{"compound": "4H-silicon carbide", "system": "Ba_Si defect, polytype 4H, cubic (k) Si site, charge state -2, N_def = 1E20 cm^-3, direction-averaged, carrier scattering of phonons omitted", "method": "HSE06 (partly with r2SCAN force constants) + T-matrix and Boltzmann transport", "remark": "the same calculation in r2SCAN missed its lab check on dopants that give free carriers; the defect's scattering is probably a little low; from a small supercell, whose images affect the defect strongly", "200 K lattice thermal conductivity [W/(m·K)]": 172, "400 K lattice thermal conductivity [W/(m·K)]": 105, "600 K lattice thermal conductivity [W/(m·K)]": 80.1}
{"compound": "α-Ga2O3", "space_group": "R-3c", "system": "H on O's site, charge +1, no free-carrier scattering, 1e20 defects/cm³, averaged over directions", "method": "r2SCAN + T-matrix and Boltzmann transport", "remark": "this method missed its lab check on dopants that give free carriers; the defect's scattering is probably a little low", "200 K lattice thermal conductivity [W/(m·K)]": 25.2, "400 K lattice thermal conductivity [W/(m·K)]": 11.2, "600 K lattice thermal conductivity [W/(m·K)]": 7.32}
{"compound": "cubic diamond (carbon)", "system": "Ge_C defect, charge state 0, 1×10²⁰ defects per cm³", "method": "HSE06 (partly with r2SCAN force constants) + T-matrix and Boltzmann transport", "remark": "the same calculation in r2SCAN missed its lab check", "200 K lattice thermal conductivity [W/(m·K)]": 1030, "400 K lattice thermal conductivity [W/(m·K)]": 556, "600 K lattice thermal conductivity [W/(m·K)]": 482}
{"compound": "silicon", "system": "Co_Si defect, charge 0, 1 unpaired e⁻, defect conc. 1E20/cm³", "method": "HSE06 (partly with r2SCAN force constants) + T-matrix and Boltzmann transport", "remark": "the same calculation in r2SCAN missed its lab check; leaves out scattering by the defect's spin or reorientation; rough, as its electronic state depends on the k-points", "200 K lattice thermal conductivity [W/(m·K)]": 62.1, "400 K lattice thermal conductivity [W/(m·K)]": 39.7, "600 K lattice thermal conductivity [W/(m·K)]": 30.4}
{"compound": "ZnInGaO4", "space_group": "R3m", "system": "Pt on Zn's site, ordered model, charge +2, 2 unpaired electrons, no free-carrier scattering, 1e20 defects/cm³, averaged over directions", "method": "HSE06 (partly with r2SCAN force constants) + T-matrix and Boltzmann transport", "remark": "the same calculation in r2SCAN missed its lab check on dopants that give free carriers; the defect's scattering is probably a little low; leaves out scattering by the defect's spin or reorientation; the real, disordered material conducts heat much less well", "200 K lattice thermal conductivity [W/(m·K)]": 23.0, "400 K lattice thermal conductivity [W/(m·K)]": 12.0, "600 K lattice thermal conductivity [W/(m·K)]": 8.32}
{"compound": "aluminum nitride", "system": "Ir_Al defect, charge state +2, free-carrier scattering neglected, defect concentration 1 × 10²⁰ cm⁻³, directionally averaged", "method": "HSE06 (partly with r2SCAN force constants) + T-matrix and Boltzmann transport", "remark": "the same calculation in r2SCAN missed its lab check on dopants that give free carriers; the defect's scattering is probably a little low; from a small supercell, whose images affect the defect strongly", "200 K lattice thermal conductivity [W/(m·K)]": 118, "400 K lattice thermal conductivity [W/(m·K)]": 82.9, "600 K lattice thermal conductivity [W/(m·K)]": 63.4}
{"compound": "zinc-blende Ge0.5Si0.5", "space_group": "F-43m", "system": "Zn_i defect, ordered structure, neutral charge state, defect concentration 1×10²⁰ cm⁻³", "method": "PBEsol (partly with r2SCAN force constants) + T-matrix and Boltzmann transport", "remark": "the same calculation in r2SCAN missed its lab check; from a small supercell, whose images affect the defect strongly; the real, disordered material conducts heat much less well", "200 K lattice thermal conductivity [W/(m·K)]": 66.0, "400 K lattice thermal conductivity [W/(m·K)]": 37.0, "600 K lattice thermal conductivity [W/(m·K)]": 26.8}